Simulation summary

transition-state theory on rev-vdW-DF2//r2SCAN+rVV10 predicts that the reaction O-H* + PH2(tBu) → O-PH(tBu)* + H2 (PH2(tBu) = (tert-butyl)phosphine) on a-Al2O3 with an OH site density of 7.2 sites/nm² (10 Pa gas pressure, 1.11 nm² cell) (remark: this method missed its lab check on sticking probabilities; a lower path may exist; one patch of a glass that a learned potential made; the slab has a lower form; with estimated vibrations) has a common logarithm of the net per-site reaction rate in s⁻¹ at 150 °C, competition from other reactions ignored of -19.8, a common logarithm of the net per-site reaction rate in s⁻¹ at 250 °C, competition from other reactions ignored of -16.3, a common logarithm of the net per-site reaction rate in s⁻¹ at 350 °C, competition from other reactions ignored of -13.9 and a common logarithm of the net per-site reaction rate in s⁻¹ at 450 °C, competition from other reactions ignored of -12.1.
PBEsol ΔSCF on r2SCAN+rVV10 geometries gives an F atom (bonded to Mo, and to Rh of the surface; one of 4 alike) of intact adsorbed MoF6 on bare Rh(111) (coverage 1.01 per nm²) (remark: not checked against measurements) a F 1s BE shift (after adding the work function of the surface without adsorbates, reference: F attached to Mo in MoF6 vapor) of -4.59 eV.